r2SCAN+rVV10 predicts that wurtzite GaN co-doped with Sr (25% of cation sites) and Si (25% of cation sites) (0 GPa, Ga<sub>24</sub>Sr<sub>12</sub>Si<sub>12</sub>N<sub>48</sub> quasirandom supercell, single configuration) has a (Z*<sub>11</sub> + Z*<sub>22</sub>)/2 of Ga, mean, with axis 3 along c of 2.72 e, an average Born effective charge of Ga along the c axis of 2.80 e, a (Z*<sub>11</sub> + Z*<sub>22</sub>)/2 of Sr, mean, with axis 3 along c of 2.36 e, an average Born effective charge of Sr along the c axis of 2.41 e, a (Z*<sub>11</sub> + Z*<sub>22</sub>)/2 of Si, mean, with axis 3 along c of 3.10 e and an average Born effective charge of Si along the c axis of 3.21 e.